## amorphous phase of InGaZnO$_{4}$ (3 K/ps quench), O atom (bonded to 1 In, 1 Ga and 1 Zn; 2.88 Å from the defect) at an O vacancy (charge 0; the missing O was bonded to 1 In, 1 Ga and 2 Zn; nearest metals Zn at 1.7 Å, Ga at 1.8 Å, Zn at 2.3 Å, In at 2.4 Å and Zn at 2.9 Å)
r2SCAN results
remark: such values missed their lab check; a learned potential made the glass; the sign means little, as η is near 1
¹⁷O quadrupolar coupling constant C_Q: 4.52 MHz
asymmetry parameter of the nuclear quadrupole interaction: 0.91